Calculated properties

When the etch step (*Ge)SiI3 + H2O(g) → *GeH + SiI3(OH)(g) (H2O breaking the last Si-Ge back bond) on H-covered Ge(111) with one adatom bound to each topmost Ge (1.25 nm² cell) is calculated with RPBE//r2SCAN+rVV10 (remark: not checked against measurements), the E_ads of the reactant (negative if bound) is 0.09 eV, the ΣE(isolated products) − ΣE(isolated reactants) is -0.94 eV, the ΔE (separated reactants → adsorbed products) is -0.73 eV and the desorption energy of the gas-phase product is -0.21 eV. We ran rev-vdW-DF2//r2SCAN+rVV10 on the etch step (*N)2SiF2 + Cl(g) → (*N)SiClF2 + *N• (Cl• breaking the Si-N back bond, from the Si side; once the site has reacted with 1 HF; the site also has a dative bond to *NH2) on β-phase Si3N4(0001) with surface densities of 6.0 nm⁻² for fluorine and 6.0 nm⁻² for NH (1.50 nm² cell) (remark: not checked against measurements; the gas has taken charge in one state, which semilocal DFT tends to put too low; without the halogen atom's spin-orbit coupling) and found that its reactant adsorption energy before reaction (negative means binding) is -0.70 eV. When the reaction CH3(g) + H* → CH4(g) (abstraction by a radical) at a surface Si atom on hydrogen-passivated silicon (111) surface (1.15 nm² cell) is calculated with HSE06-D3(BJ)//r2SCAN+rVV10 with a CCSD(T) cluster correction (remark: not checked against measurements), the reactant adsorption energy (negative if bound) is -0.10 eV, the energy change on going from the separated reactants to the separated products is -1.24 eV, the ΔE_rxn from the separated reactants to the adsorbed products, prior to desorption is -1.34 eV and the E_des of the gaseous product is 0.10 eV. We ran HSE06-D3(BJ)//r2SCAN+rVV10 on the ligand transfer F* + SiCl(CH3)3 → Cl* + SiF(CH3)3, which hands Cl to a top Al atom (originally bonded to 2 O and 2 F) on F-terminated α-Al2O3(0001) (10.2 F/nm²) (1.37 nm² cell) (remark: not checked against measurements; the starting site has a lower form) and found that its reactant adsorption energy before reaction (negative means binding) is -0.86 eV, its energy change of reaction, separated reactants to products after desorption is -0.22 eV, its ΔE_rxn (separated reactants → adsorbed products, before desorption) is -1.10 eV and its desorption energy (E_des) of the gas-phase product is 0.88 eV. When the etch step (*O)3SiF + HF(g) → (*O)2SiF2 + *OH (HF breaking the Si-O back bond, with a neighbouring group of the surface as the proton's relay) on α-quartz SiO2 (10-10) slab, vicinal silanol coverage 7.6 nm⁻² (1.31 nm² cell) is calculated with r2SCAN+rVV10 (remark: not checked against measurements), the E_ads of the reactant (negative if bound) is -0.75 eV and the reaction energy from separated reactants to product is -0.46 eV. When the ligand transfer O* + BBr3 → O-BBr2* + Br*, which hands Br to a top Hf atom (originally bonded to 5 O) on adsorbate-free amorphous HfO2 (1.19 nm² cell) is calculated with rev-vdW-DF2//r2SCAN+rVV10 (remark: not checked against measurements; one patch of a glass that a learned potential made), the reactant adsorption energy before reaction (negative means binding) is -2.13 eV and the reaction energy from the separated reactants to the product is -3.17 eV. When the reaction N-AlH2(NMe3)* + NH3 → N-AlH(NH2)(NMe3)* + H2 (co-reactant's ligand exchange; following N-H* + AlH3(NMe3) → N-AlH2(NMe3)* + H2; the grafted Al is bonded to one N and two NH2 of the surface) on AlN(10-10) surface with one NH2 bonded to each topmost Al atom and one H to each topmost N atom (0.93 nm² cell) is calculated with r2SCAN+rVV10 (remark: not checked against measurements), the E_ads before reaction (negative = bound) is -0.48 eV and the energy of the adsorbed products relative to the separated reactants, prior to desorption is -0.77 eV. We ran rev-vdW-DF2//r2SCAN+rVV10 on the reaction N-H* + SiH3(NiPr2) → N-SiH3* + HNiPr2 (first ligand exchange) on GaN(10-10), with one NH2 on each top Ga and one H on each top N (0.99 nm² cell) (remark: not checked against measurements) and found that its E_ads before reaction (negative = bound) is -0.52 eV, its final-state energy with the by-product desorbed, referenced to the isolated reactants is -0.12 eV, its ΔE_rxn (separated reactants → separated products, best site found) is -0.29 eV, its energy of the adsorbed products relative to the separated reactants, prior to desorption is -0.35 eV and its desorption energy E_des of the gaseous product is 0.23 eV. We ran HSE06-D3(BJ)//r2SCAN+rVV10 with a CCSD(T) cluster correction on the etch step (*C)3Si• + CH2F2(g) → (*C)3SiF + CH2F(g) (the dangling bond taking F from CH2F2) on 4H-SiC(0001) with a monolayer of H (one on each outermost Si atom) (0.98 nm² cell) (remark: not checked against measurements; on the hexagonally stacked one of this polytype's two terraces) and found that its E_ads of the reactant (negative if bound) is -0.14 eV, its ΣE(isolated products) − ΣE(isolated reactants) is -1.54 eV, its ΔE (separated reactants → adsorbed products) is -1.70 eV and its desorption energy of the gas-phase product is 0.15 eV. We ran rev-vdW-DF2//r2SCAN+rVV10 on the reaction Pt(MeCp)Me3 → Pt(MeCp)Me2* + Me* (dissociative adsorption) on (2×2)-O/Ir(111), O at 1/4 monolayer in fcc threefold hollows (1.02 nm² cell) (remark: not checked against measurements) and found that its reactant adsorption energy (negative if bound) is -1.02 eV and its reaction energy relative to the separated reactants is -2.06 eV. We ran ωB97M-V//r2SCAN+rVV10 on the reaction PH2C(CH3)3(g) → PHC(CH3)3* + H* (dissociative adsorption; PHC(CH3)3 goes to the In atom and H to the Sb atom) at two bonded surface atoms (bare In and bare Sb) on clean (110) surface of InSb (1.80 nm² cell) (remark: not checked against measurements) and found that its reactant adsorption energy (negative if bound) is -1.10 eV and its reaction energy relative to the separated reactants is -0.39 eV.